Calculated properties

According to transition-state theory on HSE06-D3(BJ)//r²SCAN+rVV10, the reaction AsH2C(CH3)3(g) + CH3* → AsHC(CH3)3* + CH4(g) (exchange with a surface group; the molecule's H atom bonds to the surface group's C atom, and the rest of the molecule stays on the surface) at a surface In atom on otherwise clean InAs(110) (a neighbouring As bears H, 1.57 nm² cell) (remark: not checked against measurements) has a log10 of the rate constant of crossing the barrier in s⁻¹ (from the adsorbed state, 400 °C) of 4.3, a log10 of the rate constant of crossing the barrier in s⁻¹ (from the adsorbed state, 550 °C) of 5.7 and a log10 of the rate constant of crossing the barrier in s⁻¹ (from the adsorbed state, 700 °C) of 6.7.
At the r²SCAN-D4//ωB97X-D3(BJ) level, the gas-phase reaction Ir(C2H4)(acac) + CH3OH → IrH(C2H4)(CH3O)(acac) (acac: acetylacetonate) (remark: the same calculation in ωB97M-V missed its lab check on activation energies) shows an activation enthalpy at 298 K (from separated reactants, singlet path) of -79.7 kJ/mol.
According to ωB97X-D3(BJ), the product complex of the gas-phase ligand exchange PtH(CH3)(cod) + BH3 → PtH2(cod) + BH2CH3 (singlet; cod: 1,5-cyclooctadiene) has an entropy at 298 K and 1 bar relative to the separated reactants of -164.1 J/(mol K), a Pt-B distance (additional bond between the two reactants) of 2.25 Å, a Pt-B Mayer bond order (additional bond between the two reactants) of 0.36, a Pt-H distance (additional bond between the two reactants) of 1.82 Å, a Pt-H Mayer bond order (additional bond between the two reactants) of 0.36 and a total Hirshfeld charge on the first reactant's atoms of 0.27 e.
At the HSE06 ΔSCF on r²SCAN+rVV10 geometries level, an N atom (in C8H20N3W; bonded to C and W; one of 2 alike) of the adsorbed product of the step N-W(NtBu)2(NMe2)* + NH3 → N-W(NtBu)2(NH2)* + HNMe2 (earlier: W(NtBu)2(NMe2)2 binds at N-H and loses NMe2 as HNMe2) on β-Si3N4(0001) (6.0 NH2/nm², 6.0 NH/nm²) (areal coverage of 0.67 per square nanometer) (remark: not checked against measurements; the product may have lower forms) shows a core-level N 1s binding-energy shift (relative to N bonded to C and W in gaseous W(NtBu)2(NMe2)2) of -0.92 eV.